O3PbTi in Pm, In-on-Pb substitution, 1 in 6 | DFT-PBE | lattice parameter a 3.834 Å | unit-cell edge length b 3.834 Å | lattice parameter c 4.766 Å | avg. dopant–NN distance (4 neighbors) 2.307 Å | per-atom volume change ΔV/V0 -0.293 %
SrTiO3 in P4/mmm, Bi substituting for Ti, under -0.75% of biaxial strain in the (001) plane, 1 in 8 | DFT-PBEsol | lattice parameter a 3.867 Å | lattice parameter c 3.993 Å | avg. dopant–NN distance (6 neighbors) 2.072 Å | per-atom volume change ΔV/V0 2.026 %
AuCl4K in I4/mcm | DFT (LDA) | lattice parameter a 7.082 Å | lattice parameter c 12.35 Å | density 4.052 g/cc | average nearest-neighbor distance 2.417 Å | shortest interatomic distance 2.292 Å; vs measured: AuCl4K (monoclinic, P21/c): density = 3.75 g/cm³
O6Pb2TiZr in Pmm2, N-on-O substitution (next to 2 Zr), 8.33% N | DFT-PBE | lattice parameter a 4.112 Å | unit-cell edge length b 8.000 Å | avg. dopant–NN distance (2 neighbors) 2.139 Å